Task: estimate the HSE06+D3(BJ) result for As substituting for S (site 1 of 4) in In3GaSe2S2 in Pm (1 in 8).
Answer: calculated maximum gap around the Fermi energy 1.017 eV and calculated ε(lowest unoccupied) − ε(highest occupied) 0.000 eV

Task: estimate the HSE06+D3(BJ) result for a V_{Te}^× center (site 3 of 3) in Ga8Te3Se4S in Pm (32-atom host supercell, chemical potentials taken from the elemental phases) (remark: doubtful: it includes the strain energy of another functional's geometry).
Answer: ΔEf 3.00 eV

Q: What does HSE06 hybrid DFT give for the (10-10) surface of BaRhPt2Ga4 in R-3m (6.1 Å film) (remark: doubtful: it includes the strain energy of another functional's geometry)?
A: The surface energy σ is 1.15 J m-2.

Q: What does r2SCAN meta-GGA give for a Bi_{Ba} center in Ba2NbIrO6 in Fm-3m (1 out of 8) (remark: doubtful)?
A: The net spin magnetic moment per cell is 0.997 μ_B.

Q: What does HSE06 hybrid DFT give for HgB2SnO6 in R-3?
A: The formation energy per atom is -1.85 eV per atom.

Q: What does DFT-LDA give for Sr3As2(010) in Immm (t_film = 6.0 Å)?
A: The EA is 1.53 eV.

Task: estimate the optB86b-vdW result for a neutral Hf vacancy (14-fold site) in Hf5Fe2Au in I4/mcm (32-atom cell, from the pure elements) (remark: doubtful: it includes the strain energy of another functional's geometry).
Answer: ΔEf 2.30 eV

Q: What does r2SCAN meta-GGA give for Sc substituting for Zr in YZr2Zn9 in C2/m (1 in 6)?
A: The unit-cell parameter a is 9.095 Å, the b-axis length is 5.249 Å, the cell parameter along the c axis is 8.843 Å, the average of the 16 shortest interatomic distances from the doping site is 3.109 Å and the change in cell volume per atom is 0.062 %.

Q: What does DFT (PBEsol) give for a B_{i}^× center in VB3 in R-3m (32-site supercell)?
A: The electronic density of states near the Fermi level (within about 0.4 eV) is 0.222 states/eV per atom.

Task: estimate the HSEsol result for a two-dimensional (2D) nanosheet of CoPtSe4 (remark: doubtful).
Answer: work function 6.05 eV

Task: estimate the DFT (PBEsol) result for AuCrTe2(10-10) in R-3m (t_film = 6.8 Å).
Answer: ⟨dNN⟩ 2.607 Å, height difference between the highest and lowest nuclei in the film 6.500 Å and smallest interatomic separation 2.547 Å

Task: estimate the TASK result for a two-dimensional (2D) nanosheet of H3OBr in R3m (layer count 2) (remark: doubtful: the result may have an error that comes from the set-up or the analysis).
Answer: calculated Eg^dir 6.823 eV

Task: estimate the DFT (PBEsol) result for Y4AlSe2 in Cmcm.
Answer: formation energy per atom -1.18 eV per atom

Q: What does r2SCAN+D3(BJ)-ATM give for a V_{Ga}^× center (site 2 of 3) in In3Ga3P2As4 in P3m1 (48-site supercell) (remark: doubtful: the moment doesn't fit the electron count, so bands are partly filled on this k-mesh)?
A: The net spin magnetic moment per cell is 0.560 μ_B and the maximum local spin moment is 0.081 μ_B.

Q: What does MACE-MPA-0 (machine-learned potential) give for SrCaMg4As2P2 in Cmmm (remark: doubtful: the cell and its end members may not have kept one structure)?
A: The mixing energy relative to SrMg2AsP and CaMg2AsP in the Cmmm structure is 2.369 meV/atom.

Task: estimate the r2SCAN meta-GGA result for the (001) surface of Hf2CoN2 in I4/mmm (11.6 Å film) (remark: doubtful: the cells may be in different spin or electronic states, so their differences needn't come from the stated change).
Answer: work function 2.67 eV

Task: estimate the DFT (PBEsol) result for Rh2NiInC in P4/mmm.
Answer: second-order elastic constant C33 324.9 GPa, second-order elastic constant C44 42.60 GPa, Poisson's ratio (Voigt–Reuss–Hill average) 0.366, polycrystalline longitudinal elastic wave velocity vl 5.610 km/s, polycrystalline shear wave velocity 2.577 km/s and ΘD (elastic) 370.5 K

Task: estimate the HSE06+D3(BJ) result for a two-dimensional (2D) nanosheet of Bi5SbS3Te6 in Cm (layer count 2) (remark: doubtful).
Answer: ionization energy 5.05 eV

Task: estimate the r2SCAN meta-GGA result for Ag5Cu3 in C2/m.
Answer: V/N 15.1 Å3/atom

Q: What does HSE06 hybrid DFT give for Hf5Ti2C7 in P-1?
A: The electronic density of states near the Fermi level (within about 0.4 eV) is 0.100 states/eV per atom.

Q: What does HSE06 hybrid DFT give for RhNiCu2(010) in C2/m (t_film = 5.1 Å) (remark: doubtful)?
A: The work function is 4.26 eV.

Q: What does HSE06 hybrid DFT give for Tl2CO3(001) in C2/m (t_film = 6.4 Å)?
A: The surface energy σ is 0.10 J m-2.

Task: estimate the r2SCAN meta-GGA result for a Mg_{Ga} center in Mn2CoGa in F-43m (1 out of 8) (remark: doubtful: the run may have ended in a false, metastable or unconverged electronic or spin state).
Answer: energy of substitution 1.33 eV

Task: estimate the rev-vdW-DF2 result for a V_{Br}^× center (site 2 of 2) in MnBr2 in P63mc (24-site supercell).
Answer: net spin magnetic moment per cell 39 μ_B and maximum local spin moment 4.401 μ_B

Q: What does r2SCAN+rVV10 give for a Si_{O} center (next to 1 In and 2 Ta) in wolframite-type InTaO4 (1 out of 16)?
A: The energy of substitution is 8.18 eV.

Q: What does HSEsol give for the (10-10) surface of Zr2Si in P-62m (12.7 Å film) (remark: doubtful: it includes the strain energy of another functional's geometry)?
A: The surface energy σ is 2.25 J m-2.

Q: What does DFT (PBEsol) give for a H_{i}^× center in Ba2CuTeO6 in I4/mmm (30-site supercell)?
A: The maximum atomic displacement in the host lattice is 0.363 Å.

Task: estimate the SevenNet-l3i5 (machine-learned potential) result for a V_{P}^× center (site 4 of 4) in In2GaP2As in Pm (24-atom host supercell, chemical potentials taken from the elemental phases).
Answer: ΔEf 2.25 eV

Task: estimate the BEEF-vdW result for the (100) surface of SrPdNiGa5 in Imm2 (10.0 Å film).
Answer: work function 4.16 eV

Task: estimate the r2SCAN meta-GGA result for ZrCuGe(001) in Pnma (t_film = 14.6 Å).
Answer: work function 3.43 eV

Q: What does SOGGA give for ordered Ba0.5Ca0.5F(10-10) in R-3m (t_film = 3.8 Å) (remark: doubtful: it includes the strain energy of another functional's geometry)?
A: The surface energy σ is 0.47 J m-2.

Task: estimate the optB86b-vdW result for a neutral Bi vacancy in AuBi2Sb in R-3m (28-atom cell, from the pure elements) (remark: doubtful: it includes the strain energy of another functional's geometry).
Answer: ΔEf 1.37 eV